Simulation summary

Calculations on H interstitial close to the Ge(001)/GeO2 interface (within amorphous GeO2, 0.3 Å off interface 1, attached to 1 O in charge state q = +1, to 1 Ge in charge state q = -1) with HISS (remark: one site in one model; shallow levels aren't counted; includes a wider rearrangement of the stack) yield a preferred charge state for a Fermi level at the Ge valence-band edge of 1 e and a q at EF = E_CBM of Ge of -1 e.